{"formula": "Br1 C8 Ga7 Ti16", "sg": "P6̄m2", "xc": "r2SCAN meta-GGA", "rigidity modulus [GPa]": 110, "Young's modulus (Y) [GPa]": 264}
{"formula": "Ag1 S1", "sg": "Pnnm", "xc": "r2SCAN+rVV10", "density [g/cm³]": 5.39, "energy relative to competing phases [meV per atom]": 123, "cohesive energy per atom [eV/atom]": 3.10}
{"formula": "Ge1 Ni3 Te2", "sg": "P6₃/mmc", "xc": "DFT (PBEsol)", "B_0 [GPa]": 57}
{"formula": "Al4 Co3", "sg": "R3̄m", "xc": "r2SCAN meta-GGA", "formation energy per atom [eV/atom]": -0.40}
{"formula": "cubic spinel ZnGa₂O₄", "xc": "DD-RSH-CAM with spin-orbit coupling", "computed smallest vertical gap relative to the band gap E_g, both from DD-RSH-CAM [eV]": 0.18}
{"formula": "Ba1 Pt1 Si1 (100)", "sg": "P2₁3", "xc": "DFT (PBEsol)", "work function Φ [eV]": 3.09}
{"formula": "Pt3 Y7", "sg": "P6₃mc", "xc": "r2SCAN meta-GGA", "density [g/cm³]": 7.44, "energy relative to competing phases [meV per atom]": 15, "cohesive energy per atom [eV/atom]": 5.47, "total density of states (TDOS) at E_F [per eV per atom]": 1.13}
{"formula": "Be1 Mo1 N2", "sg": "R3m", "xc": "HSE06 hybrid DFT", "computed direct band gap [eV]": 1.91}
{"formula": "Ag3 Al5 S9", "sg": "P1", "case": "spin-unpolarized", "xc": "r2SCAN+rVV10", "computed E_gap [eV]": 2.40}
{"formula": "Pt1 Ra1 Si1", "sg": "P2₁3", "xc": "r2SCAN meta-GGA", "formation energy per atom [eV/atom]": -0.95}
{"formula": "Pr3 Sb1 Se3", "sg": "R3c", "xc": "r2SCAN meta-GGA", "formation energy per atom [eV/atom]": -1.96}
{"formula": "Al3 Ge1 N5 Zn1", "sg": "P2₁", "xc": "r2SCAN meta-GGA", "magnetic moment [Bohr magnetons per atom]": 0.00}
{"formula": "V₂O₅·3H₂O (001)", "sg": "P1", "xc": "r2SCAN+rVV10", "semilocal ionisation potential IP = E_vac − E_V [eV]": 8.91, "semilocal EA [eV]": 7.19}
{"formula": "Al3 B12 Co26 In1 Li1 Nd1 Ni14", "sg": "R3m", "xc": "r2SCAN meta-GGA", "average volume per atom [Å3/atom]": 10.0}
{"formula": "AgIn8GaAl6O24", "sg": "P3m1", "xc": "r2SCANh", "average volume per atom [Å3/atom]": 11.1}
{"formula": "Ag2 Ir4 Na1 Sc5", "sg": "P4/mmm", "xc": "r2SCAN meta-GGA", "B_0 [GPa]": 96}
{"formula": "Nb4C3", "sg": "C2/c", "xc": "r2SCAN+rVV10", "average volume per atom [Å3/atom]": 12.6}
{"formula": "Nb1 Sb4 Ti1 Zn2 Zr8", "sg": "P4₂/mcm", "xc": "r2SCAN+rVV10", "B_0 [GPa]": 126}
{"formula": "Ir1 Ru1 Zn6", "sg": "Fm3̄m", "xc": "r2SCAN meta-GGA", "density [g/cm³]": 10.58, "energy relative to competing phases [meV per atom]": 43, "cohesive energy per atom [eV/atom]": 2.96, "total density of states (TDOS) at E_F [per eV per atom]": 0.51}
{"formula": "In3 Mg6 Te14 Zn4 (0001)", "sg": "P3̄m1", "xc": "r2SCAN+rVV10", "specific surface energy [J/m2]": 0.33}
{"formula": "half-Heusler ZrPtSn (100)", "case": "slab: large", "xc": "RPBE", "RPBE adsorption energy of CO [eV]": -1.19}
{"formula": "O8 Te2 Zr1", "sg": "P2/c", "xc": "r2SCAN meta-GGA", "rigidity modulus [GPa]": 53, "Young's modulus (Y) [GPa]": 134}
{"formula": "TiVMnFe", "sg": "F-43m", "case": "no spin", "xc": "r2SCAN meta-GGA", "average volume per atom [Å3/atom]": 12.1}
{"formula": "As4 Ga3 Tl1", "sg": "I4̄2m", "xc": "r2SCAN meta-GGA", "formation energy per atom [eV/atom]": -0.31}